1. 0.25 ML O(hcp)/Ru(0001)-(2×2), N atom (bonded to 2 C, and to Ru of the surface) of intact adsorbed pyridine, areal coverage of 0.99 per square nanometer: RPBE ΔSCF on r2SCAN+rVV10 geometries (remark: its lab check passed, but had no case like this) N 1s BE (vs. EF, one-point calibration to experiment) 399.16 eV
2. the gas-phase protolysis SiH2Cl2 + H2O2 → SiHCl2OOH + H2: CCSD(T)//ωB97X-D3(BJ) reaction enthalpy ΔHr (298 K) -87.8 kJ mol⁻¹
3. Si (space group Fd-3m), cleavage on the (111) plane, cut between atomic planes 2.36 Å apart: HSE06 on r2SCAN geometries (remark: not checked against measurements) relaxed work of separation W_sep in the 1×1 surface cell (both surfaces combined) 3.20 J/m2
4. SiCl3F on Co/Si-terminated CoSi(100): RPBE//rev-vdW-DF2 (remark: the same calculation in rev-vdW-DF2 missed its lab check) adsorption energy E_ads (negative = bound) 0.27 eV, formation energy referenced to gas-phase HF, SiH4, HCl and H2 -2.95 eV
5. TiNF2(a) → TiNF(a) + F(a) on TiN(100)-N/Ti: harmonic transition-state theory on RPBE//rev-vdW-DF2 200 °C forward rate constant, log10(k/s⁻¹) -8.4, 300 °C forward rate constant, log10(k/s⁻¹) -4.7, 400 °C forward rate constant, log10(k/s⁻¹) -2.0, lg(k_rev/s⁻¹) at 300 °C, site-normalised, unit coverages 3.9
6. dissociative electron attachment to gas-phase FeF(CO)2 yielding F⁻ and Fe(CO)2: B2GP-PLYP-D3(BJ)//ωB97X-D3(BJ) (remark: not checked against measurements; the double hybrid and the other functionals disagree; a ground state's spin is unsure; spin-contaminated) 0 K thermochemical limit for the reaction 0.83 eV
7. reaction Mo(PhMe)2(g) + 14 H2O2(g) → Mo(s) + 14 CO2(g) + 22 H2(g): CCSD(T) with measured sublimation enthalpies heat of reaction at 298 K (ΔH) -39.62 eV
8. gaseous GeClI3⁺, doublet, cation of: chlorotriiodogermane: ωB97X-D3(BJ) energy of zero-point vibrations 0.106 eV, lowest harmonic vibrational frequency 55 cm⁻¹, maximum harmonic wavenumber ν̃_max 491 cm⁻¹